crystal  symmetry  case  functional  remark  result
silicon monoselenide  Cmc21, orthorhombic  600 K  r²SCAN+rVV10  -  median group velocity of heat-carrying phonons along the direction of highest thermal conductivity 3.0 km/s; median τph (heat carriers, highest-κ direction) 5.5 ps
CoCrSe2  Pmm2  at 600 K  r²SCAN+rVV10  -  median group speed of heat-carrying modes in the direction of poorest heat conduction 1.1 km/s; median lifetime of heat-carrying phonons along the direction of lowest thermal conductivity 25 ps
ZnIrAsO6  P-31c, trigonal  300 K  DFT-r2SCAN  -  median group velocity of heat-carrying phonons along the direction of highest thermal conductivity 2.3 km/s; median τph (heat carriers, highest-κ direction) 11 ps
ZnCrP2O7  P-1, triclinic  300 K  r²SCAN+U  -  median group velocity of heat-carrying phonons along the direction of highest thermal conductivity 2.6 km/s; median τph (heat carriers, highest-κ direction) 2.8 ps
Ca2GeBr6  P-31m  at 300 K  r²SCAN+rVV10  -  median group velocity of heat-carrying phonons along the direction of highest thermal conductivity 1.4 km/s; median τph (heat carriers, highest-κ direction) 6.7 ps
CdI2  P-3m1  at 300 K  r²SCAN+rVV10  -  median group velocity of heat-carrying phonons along the direction of highest thermal conductivity 1.2 km/s; median τph (heat carriers, highest-κ direction) 5.9 ps
CrTeS  P3m1, trigonal  300 K  r²SCAN+rVV10  -  median group velocity of heat-carrying phonons along the direction of highest thermal conductivity 1.6 km/s; median τph (heat carriers, highest-κ direction) 12 ps
BaAs2O6  C2/c, monoclinic  600 K  DFT-r2SCAN  -  median group speed of heat-carrying modes in the direction of poorest heat conduction 1.6 km/s; median lifetime of heat-carrying phonons along the direction of lowest thermal conductivity 4.9 ps
NbAu2  P6/mmm, hexagonal  600 K  DFT-r2SCAN  These force constants put the top of the spectrum at 198 cm⁻¹, where frozen waves give 189, so the fit is doubtful  median group speed of heat-carrying modes in the direction of poorest heat conduction 1.6 km/s; median lifetime of heat-carrying phonons along the direction of lowest thermal conductivity 5.1 ps
CrP2S6  R3, rhombohedral  300 K  r²SCAN+rVV10  -  median group velocity of heat-carrying phonons along the direction of highest thermal conductivity 2.5 km/s; median τph (heat carriers, highest-κ direction) 14 ps
LiBeBO3  P-1  at 600 K  DFT-r2SCAN  -  median group velocity of heat-carrying phonons along the direction of highest thermal conductivity 3.6 km/s; median τph (heat carriers, highest-κ direction) 3.9 ps
trigonal elemental selenium  -  600 K  r²SCAN+rVV10  -  median group speed of heat-carrying modes in the direction of poorest heat conduction 0.97 km/s; median lifetime of heat-carrying phonons along the direction of lowest thermal conductivity 2.9 ps
GeAs2O7  P-1, triclinic  600 K  DFT-r2SCAN  -  median group speed of heat-carrying modes in the direction of poorest heat conduction 1.7 km/s; median lifetime of heat-carrying phonons along the direction of lowest thermal conductivity 5.3 ps
Ba2ZnBiP  P21/m, monoclinic  300 K  r²SCAN+rVV10  -  median group speed of heat-carrying modes in the direction of poorest heat conduction 1.0 km/s; median lifetime of heat-carrying phonons along the direction of lowest thermal conductivity 17 ps
BaCo4Sb2O12  I4/m, tetragonal  300 K  r²SCAN+U  -  median group speed of heat-carrying modes in the direction of poorest heat conduction 2.4 km/s; median lifetime of heat-carrying phonons along the direction of lowest thermal conductivity 21 ps
PdCrO4  Cmmm, orthorhombic  300 K  DFT-r2SCAN  -  median group velocity of heat-carrying phonons along the direction of highest thermal conductivity 3.6 km/s; median τph (heat carriers, highest-κ direction) 9.3 ps
CsGdHgSe3  Cmcm  at 300 K  r²SCAN+rVV10  -  median group speed of heat-carrying modes in the direction of poorest heat conduction 0.93 km/s; median lifetime of heat-carrying phonons along the direction of lowest thermal conductivity 18 ps
Rb2ZnGeSe4  I-42m  at 600 K  r²SCAN+rVV10  -  median group speed of heat-carrying modes in the direction of poorest heat conduction 1.2 km/s; median lifetime of heat-carrying phonons along the direction of lowest thermal conductivity 4.2 ps
Ba3Sc2O5Se  P4/mmm, tetragonal  600 K  DFT-r2SCAN  -  median group speed of heat-carrying modes in the direction of poorest heat conduction 1.8 km/s; median lifetime of heat-carrying phonons along the direction of lowest thermal conductivity 7.0 ps
KGdGeS4  P21  at 600 K  r²SCAN+rVV10  -  median group velocity of heat-carrying phonons along the direction of highest thermal conductivity 1.8 km/s; median τph (heat carriers, highest-κ direction) 3.6 ps
CdI2-type silicon(IV) sulfide  -  600 K  r²SCAN+rVV10  -  median group speed of heat-carrying modes in the direction of poorest heat conduction 2.3 km/s; median lifetime of heat-carrying phonons along the direction of lowest thermal conductivity 29 ps
CaGe(PO4)2  C2/c, monoclinic  300 K  DFT-r2SCAN  -  median group speed of heat-carrying modes in the direction of poorest heat conduction 2.2 km/s; median lifetime of heat-carrying phonons along the direction of lowest thermal conductivity 6.0 ps
K2CuNbSe4  Fddd, orthorhombic  300 K  r²SCAN+rVV10  -  median group speed of heat-carrying modes in the direction of poorest heat conduction 1.2 km/s; median lifetime of heat-carrying phonons along the direction of lowest thermal conductivity 11 ps
CaAs2O6  P63/mcm, hexagonal  300 K  DFT-r2SCAN  -  median group velocity of heat-carrying phonons along the direction of highest thermal conductivity 3.3 km/s; median τph (heat carriers, highest-κ direction) 14 ps
β-hafnium nitride bromide  -  600 K  r²SCAN+rVV10  -  median group speed of heat-carrying modes in the direction of poorest heat conduction 1.4 km/s; median lifetime of heat-carrying phonons along the direction of lowest thermal conductivity 48 ps
KTlO  C2/m, monoclinic  300 K  r²SCAN+rVV10  -  median group velocity of heat-carrying phonons along the direction of highest thermal conductivity 1.2 km/s; median τph (heat carriers, highest-κ direction) 9.5 ps
Mn2PS6  P-31m  at 600 K  r²SCAN+rVV10  -  median group speed of heat-carrying modes in the direction of poorest heat conduction 1.7 km/s; median lifetime of heat-carrying phonons along the direction of lowest thermal conductivity 23 ps
RbVP2S7  C2, monoclinic  600 K  r²SCAN+rVV10  -  median group speed of heat-carrying modes in the direction of poorest heat conduction 1.1 km/s; median lifetime of heat-carrying phonons along the direction of lowest thermal conductivity 1.3 ps
Pd2GeO6  C2/m, monoclinic  600 K  r²SCAN+rVV10  -  median group velocity of heat-carrying phonons along the direction of highest thermal conductivity 4.1 km/s; median τph (heat carriers, highest-κ direction) 8.6 ps
ZnNbO3F  C2/m, monoclinic  300 K  DFT-r2SCAN  -  median group velocity of heat-carrying phonons along the direction of highest thermal conductivity 2.6 km/s; median τph (heat carriers, highest-κ direction) 5.0 ps
MgPtTeO6  P-31c  at 600 K  DFT-r2SCAN  -  median group speed of heat-carrying modes in the direction of poorest heat conduction 1.8 km/s; median lifetime of heat-carrying phonons along the direction of lowest thermal conductivity 6.7 ps
Mn3PS8  R-3m, rhombohedral  300 K  r²SCAN+rVV10  -  median group velocity of heat-carrying phonons along the direction of highest thermal conductivity 3.1 km/s; median τph (heat carriers, highest-κ direction) 19 ps